When Ta at the Ir position in IrAl3 [P63/mmc] (25% Ta doping) is calculated with PBEsol, the electronic DOS in a window of about ±0.4 eV centered on the Fermi energy is 0.296 states/eV per atom.
We ran HSE06 on Ta at the Pu position in PuOsB2 [Pnma] (site fraction 1/8) and found that its electronic DOS in a window of about ±0.4 eV centered on the Fermi energy is 0.233 states/eV per atom, its spin polarization around the Fermi energy is 10.63 %, its total spin magnetic moment of the cell is 30.67 μB and its maximum local spin moment is 4.342 μB.
We ran PBEsol on a neutral missing Y atom (next to 3 Sb and 3 Te) in Y8SnSb3Te4 [R-3m] (simulation box of 32 atoms) and found that its electronic DOS in a window of about ±0.4 eV centered on the Fermi energy is 0.255 states/eV per atom.
We ran HSE06 on a neutral Ir-on-Pt antisite in Mo3IrPtAl3 [R3] (simulation box of 32 atoms) and found that its electronic DOS in a window of about ±0.4 eV centered on the Fermi energy is 0.591 states/eV per atom.
When Pu4SeS3 [Pm-3m] is calculated with LDA, the electronic DOS in a window of about ±0.4 eV centered on the Fermi energy is 2.870 states/eV per atom, the spin polarization around the Fermi energy is 87.20 % and the maximum local spin moment is 4.851 μB.
When the neutral H self-interstitial in K2MgCoH6 [P-3] (simulation box of 30 atoms) is calculated with optB88-vdW, the electronic DOS in a window of about ±0.4 eV centered on the Fermi energy is 0.211 states/eV per atom.
When P substituting for Si (site 1 of 2) in NbMoSi2C4 [P3m1] (1 in 8) is calculated with rev-vdW-DF2, the electronic DOS in a window of about ±0.4 eV centered on the Fermi energy is 0.459 states/eV per atom.
We ran r2SCAN+rVV10 on a neutral missing Ta atom in TaCo7 [Fm-3m] (simulation box of 32 atoms) and found that its electronic DOS in a window of about ±0.4 eV centered on the Fermi energy is 0.768 states/eV per atom, its spin polarization around the Fermi energy is -68.74 %, its total spin magnetic moment of the cell is 43.09 μB and its maximum local spin moment is 2.082 μB.
We ran PBEsol on the neutral O interstitial in LaScZn2 [P4/mmm] (simulation box of 32 atoms) and found that its electronic DOS in a window of about ±0.4 eV centered on the Fermi energy is 0.863 states/eV per atom.
When N substituting for O (site 2 of 4) in InCuGa2O4 [P-1] (1 in 16) is calculated with r2SCAN+rVV10, the electronic DOS in a window of about ±0.4 eV centered on the Fermi energy is 0.111 states/eV per atom.
We ran optPBE-vdW on Ta5W6Mo [Immm] and found that its electronic DOS in a window of about ±0.4 eV centered on the Fermi energy is 0.601 states/eV per atom.
We ran LDA on Mo at the Cr position (site 2 of 2) in Cr3C2 [Cmcm] (site fraction 1/18) and found that its electronic DOS in a window of about ±0.4 eV centered on the Fermi energy is 0.774 states/eV per atom.